Simulation summary

- beta-Mn-type Mo3Al2C (001) surface, 6.8 Å thick layer: DFT-HSE06 (remark: doubtful: it includes the strain energy of another functional's geometry) specific surface energy 2.57 J/m^2
- Mg4Pd5Cu (space group #123): vdW-DF2 DOS within ~0.4 eV of EF 0.327 states/eV per atom
- MgInBi (space group #62): DFT-r2SCAN average volume per atom 28.5 Å³ per atom
- Ta11Nb (space group C2/m), neutral Ta vacancy (site 3 of 5), 36-atom cell: DFT-HSE06 DOS within ~0.4 eV of EF 1.041 states/eV per atom
- CaGa2Al (space group #62): DFT-PBEsol min. optical phonon freq. at Γ (imag. as negative) 58.67 cm-1
- EuBi2O4Cl (space group #123): HSE12s max. atomic spin moment ms 5.984 μB
- Pd3In7 (space group Im-3m), Sb substituting for Pd, 1 in 12: DFT-HSE06 DOS within ~0.4 eV of EF 0.245 states/eV per atom
- Ba2Ca3Ag2 (space group #12): DFT-PBEsol (remark: without LO-TO splitting) highest phonon wavenumber at q = 0 (without LO–TO splitting) 163 cm-1
- CoCrP2 (space group P21/m): DFT-r2SCAN average volume per atom 11.6 Å³ per atom
- Au3In3Sb (space group #148), Cd atom occupying an In lattice site, site fraction 1/12: DFT-PBEsol energy of substitution 0.10 eV
- IrRh2Ni2Al5 (space group #160): DFT-HSE06 calculated bandgap energy 0.00 eV
- LaAuIn5 (space group #123): DFT-r2SCAN length of lattice vector a 4.847 Å, lattice parameter c 7.636 Å
- TaRh (space group #51), Ti atom occupying a Ta lattice site (site 1 of 2), site fraction 1/12: DFT-PBEsol energy of substitution -0.39 eV
- Mg4Au3As (10-10) surface (space group #166), 4.0 Å thick layer: DFT-HSE06 DOS within ~0.2 eV of EF 0.223 states/eV per atom
- CrPd2O6 (space group #12): PBEsol+DMFT maximum dynamically screened moment of a d shell in the paramagnetic state 1.963 μB, maximum instantaneous local moment of a d shell 2.348 μB, quasiparticle mass enhancement 3.707
- ZrTaC2 (100) surface (space group #129), 9.6 Å thick layer: HISS calculated bandgap energy 0.00 eV
- titanium monosilicide (TiSi) (space group #65), (100) face, 12.6 Å thick layer: rVV10 work function Φ 4.07 eV
- Nb3MoIr6Co6 (space group #44): DFT-r2SCAN average volume per atom 13.7 Å³ per atom
- Pb4SnSeTe4 (space group #107): HISS calculated bandgap energy 0.64 eV
- ilmenite-type nickel(II) titanate, Cu atom occupying a Ni lattice site, Cu doping level: 25%: DFT-HSE06 (remark: not the ground state) net spin magnetisation per cell 6.989 μB, max. atomic spin moment ms 1.716 μB
- Sr2CdSb2 (space group Cmc21), (100) surface, 7.1 Å film: r2SCAN+SOC (remark: doubtful: it includes the strain energy of another functional's geometry) specific surface energy 0.78 J/m^2
- Fe2AgS3 (space group #64), N atom occupying a S lattice site (4-fold site), site fraction 1/12: DFT-r2SCAN DOS within ~0.4 eV of EF 0.654 states/eV per atom
- Ge2Bi2Se5, nanosheet: DFT-HSE06 calculated largest Eg near the Fermi energy 1.095 eV, calculated ε(lowest unoccupied) − ε(highest occupied) 1.095 eV
- caesium hexafluorotitanate (Cs2TiF6) (space group #225), (110) face, 9.5 Å thick layer: DFT-r2SCAN specific surface energy 0.15 J/m^2